DFT results

Within PBE0-D3(BJ), the gas-phase reaction WOCl4(NCMe) → WOCl4 + MeCN (NCMe: acetonitrile) is found to have a d(W-N) to the leaving ligand in the reactant of 2.398 Å, a summed Wiberg-Mayer bond order to the departing ligand of 0.23, a relaxed force constant of the bond that breaks of 60 N/m, a Bader charge of the leaving ligand in the reactant of 0.06 e and an electronic dissociation energy to unrelaxed fragments of 83 kJ mol⁻¹.
Within PBE0-D3(BJ), the gas-phase reaction WCl5(NCMe) → WCl5 + MeCN (NCMe: acetonitrile) is found to have a d(W-N) to the leaving ligand in the reactant of 2.176 Å, a summed Wiberg-Mayer bond order to the departing ligand of 0.39, a relaxed force constant of the bond that breaks of 120 N/m, a Bader charge of the leaving ligand in the reactant of 0.07 e and an electronic dissociation energy to unrelaxed fragments of 133 kJ mol⁻¹.
the gas-phase reaction W(CO)5(NMe3) → W(CO)5 + NMe3 was studied in PBE0-D3(BJ), where its d(W-N) to the leaving ligand in the reactant equals 2.379 Å, its summed Wiberg-Mayer bond order to the departing ligand equals 0.27, its relaxed force constant of the bond that breaks equals 104 N/m, its Bader charge of the leaving ligand in the reactant equals 0.10 e and its electronic dissociation energy to unrelaxed fragments equals 165 kJ mol⁻¹.
the gas-phase reaction W(CO)5(NH3) → W(CO)5 + NH3 was studied in PBE0-D3(BJ), where its d(W-N) to the leaving ligand in the reactant equals 2.329 Å, its summed Wiberg-Mayer bond order to the departing ligand equals 0.32, its relaxed force constant of the bond that breaks equals 117 N/m, its Bader charge of the leaving ligand in the reactant equals 0.11 e and its electronic dissociation energy to unrelaxed fragments equals 152 kJ mol⁻¹.
Within PBE0-D3(BJ), the gas-phase reaction WF5(hmds) → WF5 + hmds (hmds: bis(trimethylsilyl)amido) is found to have a d(W-N) to the leaving ligand in the reactant of 1.900 Å, a summed Wiberg-Mayer bond order to the departing ligand of 1.19, a relaxed force constant of the bond that breaks of 414 N/m, a Bader charge of the leaving ligand in the reactant of -0.21 e and an electronic dissociation energy to unrelaxed fragments of 510 kJ mol⁻¹.
Within PBE0-D3(BJ), the gas-phase reaction WOF4(NH2Me) → WOF4 + MeNH2 is found to have a d(W-N) to the leaving ligand in the reactant of 2.404 Å, a summed Wiberg-Mayer bond order to the departing ligand of 0.25, a relaxed force constant of the bond that breaks of 91 N/m, a Bader charge of the leaving ligand in the reactant of 0.12 e and an electronic dissociation energy to unrelaxed fragments of 138 kJ mol⁻¹.
the gas-phase reaction WF5(NiPr2) → WF5 + NiPr2 was studied in PBE0-D3(BJ), where its d(W-N) to the leaving ligand in the reactant equals 1.920 Å, its summed Wiberg-Mayer bond order to the departing ligand equals 1.14, its relaxed force constant of the bond that breaks equals 420 N/m, its Bader charge of the leaving ligand in the reactant equals -0.19 e and its electronic dissociation energy to unrelaxed fragments equals 434 kJ mol⁻¹.